Crystal; Space group; Theory; Remark; Result
Co2LaGe2; I4/mmm, No. 139; DFT-r2SCAN; -; volume 17.0 Å³ per atom
PbHfZr2Ba4O12; I4/mmm, No. 139; DFT-r2SCAN; doubtful; hole mass (harmonic mean over directions) 1.786 m_e